Calculated properties

According to r2SCAN+rVV10, BaAg5 [P6/mmm] has a ΔH<sub>f</sub> of -0.15 eV/atom.
At the hybrid DFT (HSE06) level, O<sub>8</sub>SnZr<sub>3</sub> [Pmmm] shows a ΔH<sub>f</sub> of -3.08 eV/atom.
According to optB86b-vdW, PaGeTe [P4/nmm] has a cell volume per atom of 24.8 Å^3/atom.
According to DFT (r2SCAN), FeSnSb [P4/mbm] has a magnetic moment of 0.83 μ_B/atom.
At the r2SCAN+rVV10 level, CdI2-type HfSe<sub>2</sub> shows a crystallographic density D<sub>x</sub> of 7.38 g/cc, an E<sub>hull</sub> (compound itself excluded from the hull) of -212 meV per atom and a cohesive energy of the solid of 5.58 eV/atom. In experiments on it, the density is 7.46 g/cm³.
At the DFT (r2SCAN) level, Sc4GaGe3O4 [P-4m2] shows a magnetic moment of 0.00 μ_B/atom.
At the DFT (r2SCAN) level, As<sub>2</sub>CaO<sub>6</sub> [P6<sub>3</sub>/mcm] shows a shear modulus of 65 GPa and a Young's modulus of 167 GPa.
At the PBEsol, harmonic level, F<sub>9</sub>Li<sub>5</sub>Mg<sub>2</sub>O<sub>2</sub>Sr<sub>2</sub> [P4mm] shows a lowest non-acoustic phonon frequency at Γ using the PBEsol functional (negative values denote imaginary modes) of 21 cm^-1, a GGA-PBEsol frequency of the top Gamma-point phonon excluding the LO shift of 650 cm^-1, a lowest phonon frequency at cell-doubling q-points (PBEsol, negative if imaginary) of 10 cm^-1, a largest imaginary phonon frequency from PBEsol (shown as negative, 0 if none) of 0 cm^-1, a maximum lattice vibrational frequency at the PBEsol level of 728 cm^-1 and a centroid of the PBEsol phonon density of states of 296 cm^-1.
At the HSE06, on the structure from r2SCANh, of the electrons alone, at long wavelengths level, O<sub>13</sub>Ta<sub>2</sub>Ti<sub>4</sub> [Ima2] shows a HSE06 refractive index of 2.456 and a birefringence Δn calculated with HSE06 of 0.132.
According to B3LYP, AlBLi<sub>2</sub>Te<sub>4</sub> [Pc] has a magnetic moment of 0.00 μ_B/atom.
At the r2SCAN+U level, Li6CuV2O6F3 [P-1] shows a shear modulus of 65 GPa and a Young's modulus of 161 GPa.
According to DFT (r2SCAN), Cd<sub>4</sub>Cu<sub>4</sub>InPd(10-17) [R3m] has a γ<sub>surf</sub> of 1.05 J m-2.
At the DFT (r2SCAN) level, O<sub>3</sub>RaSi [P-1] shows a calculated direct band gap of 4.29 eV.
At the r2SCAN+rVV10 level, F<sub>5</sub>In<sub>2</sub>NZn [Pmn2<sub>1</sub>] shows a cell volume per atom of 13.2 Å^3/atom.
According to DFT (r2SCAN), NaSTl(0 0 1) [Pnma] has a γ<sub>surf</sub> of 0.21 J m-2.
According to DFT (r2SCAN), Pb2Bi [P-3m1] has a magnetic moment of 0.00 μ_B/atom.
According to r2SCAN+U, Cr<sub>2</sub>O<sub>10</sub>TiV<sub>2</sub> [P2<sub>1</sub>/m] (remark: the magnetic order is undecided) has a magnetic moment of 0.00 μ_B/atom.
At the DFT (r2SCAN) level, CrN<sub>2</sub> [P6<sub>3</sub>/mmc] shows a shear modulus of 250 GPa and a Young's modulus of 604 GPa.
At the Boltzmann equation in r2SCAN, with P's mass set to 65.4 level, Zn2PN3 [Cmc21] (temperature: 300, mass of: P, mass: 65.4) shows an off-diagonal share of the phonon thermal conductivity at room temperature from r2SCAN Boltzmann transport with one atomic species assigned a different mass of 0.67 %, a Γ<sub>4ph</sub>/Γ<sub>total</sub> of heat-carrying phonons at room temperature (r2SCAN, BTE, mass of one element changed) of 4.3 %, a phonon mean free path at 50% cumulative lattice thermal conductivity at room temperature (BTE, r2SCAN, one element's mass changed) of 279.5 nm, a lattice thermal conductivity along the a axis at room temperature from the Boltzmann transport equation in r2SCAN with the atomic mass of one element changed of 28.48 W/(m K), a b-axis lattice thermal conductivity at room temperature (BTE, r2SCAN) with the atomic mass of one element changed of 28.58 W/(m K) and a lattice thermal conductivity along the c axis at room temperature (BTE, r2SCAN, one element's mass modified) of 33.54 W/(m K).
According to Boltzmann equation in r2SCAN+D4, AlSSi [R-3m] (temperature: 300) has an orientation-averaged phonon thermal conductivity at room temperature from r²SCAN Boltzmann transport calculations of 29.28 W/(m K), a κ<sub>lat</sub> along the lowest-conductivity axis (T = 300 K, r2SCAN+rVV10) of 3.42 W/(m K), an anisotropy factor κ<sub>lat</sub>(max)/κ<sub>lat</sub>(min) at room temperature from the BTE with the r2SCAN meta-GGA of 12.35, a mean relative phonon linewidth at room temperature (dispersion-corrected r2SCAN) of 0.5 % and a wave-like tunneling fraction of the lattice thermal conductivity at room temperature from the Boltzmann transport equation with r2SCAN of 0.24 %.
According to DFT (r2SCAN), B<sub>2</sub>S<sub>3</sub>Si [Im-3] has a 58.4 nm reflectivity calculated with time-dependent DFT of 8.5 %, a 30.4 nm reflectivity calculated with time-dependent DFT of 0.23 %, an inverse absorption coefficient α⁻¹ at 58.4 nm from time-dependent density functional theory of 17.2 nm and an inverse absorption coefficient α⁻¹ at 30.4 nm from time-dependent density functional theory of 247.2 nm.
According to DFT (r2SCAN), half-Heusler GaPtTa(2 1 0) has an electron work function of 4.31 eV.
According to r2SCAN+rVV10, Ca<sub>2</sub>SeSn<sub>2</sub>Te<sub>3</sub> [P4mm] has a magnetic moment of 0.00 μ_B/atom.
According to Boltzmann equation in r2SCAN, delafossite CuAlO2 [R-3m] (temperature: 300, grain: 20) has an orientation-averaged phonon thermal conductivity at room temperature from r²SCAN Boltzmann transport calculations of 62.09 W/(m K), a minimum over directions of the lattice thermal conductivity κ<sub>l</sub> at room temperature from r2SCAN Boltzmann transport of 56.17 W/(m K), an average phonon linewidth-to-frequency ratio at room temperature from the Boltzmann transport equation with r2SCAN of 2.01 %, a wave-like tunneling fraction of the lattice thermal conductivity at room temperature from the Boltzmann transport equation with r2SCAN of 0.25 % and a r²SCAN κ<sub>l</sub>,avg at room temperature and grain size d = 20 nm of 16.5 W/(m K). In the lab, CuAlO2 (R-3m) shows a thermal conductivity of 3.5 W/(m K) (delafossite, 298 K, bulk material).
At the DFT (r2SCAN) level, the (01-12) surface of AcPaO4 [R-3m] shows a VBM depth below vacuum of 5.77 eV.
According to AMSET without the carriers' screening of phonons (r2SCAN's bands fitted to HSE06's, with spin-orbit coupling), spinel Ag<sub>2</sub>MoO<sub>4</sub> (temperature: 900, bands: hse06, carriers: electrons, doping: 19) has a μ<sub>n</sub> at 900 K from AMSET of 1 cm²/(V s), an AMSET-calculated n-type mobility at 900 K along the axis with the second-highest mobility of 1 cm²/(V s), a ratio of POP to total scattering rate for electrons in the pristine crystal at T = 900 K of 93 %, an intrinsic electron–polar-phonon scattering rate at 900 K of 899.4 per ps, an electron mobility at n = 10¹⁹ cm⁻³ and 900 K (AMSET) of 1 cm²/(V s) and an electrical conductivity at an electron concentration of 10¹⁹ cm⁻³ and 900 K (AMSET) of 1 S/cm.
According to r2SCANh, Ba<sub>4</sub>CF<sub>22</sub>N<sub>2</sub>Ti<sub>4</sub> [P-1] has a ΔH<sub>f</sub> of -3.63 eV/atom.
At the DFT (r2SCAN) level, the (10-12) surface of Al6C5 [R-3c] (remark: perhaps lowered by a distortion) shows a γ<sub>surf</sub> of 0.48 J m-2.
According to DFT (r2SCAN), As<sub>2</sub>BaHfLa<sub>2</sub>O<sub>8</sub>Ru<sub>2</sub>Sc<sub>2</sub>Sr [I4mm] has a magnetic moment of 0.00 μ_B/atom.
At the r2SCANh level, Mo<sub>3</sub>O<sub>7</sub>Zn [R3] shows a calculated bandgap energy of 1.75 eV.
At the DFT (r2SCAN) level, AgGa<sub>3</sub> [R-3m] shows a cell volume per atom of 17.4 Å^3/atom.
At the r2SCAN+rVV10 level, O<sub>2</sub>Sb [Fd-3m] shows a ΔH<sub>f</sub> of -0.96 eV/atom. In experiments on Sb2O4 (cervantite, Pna21), the formation enthalpy is -907.5 kJ/mol (298.15 K).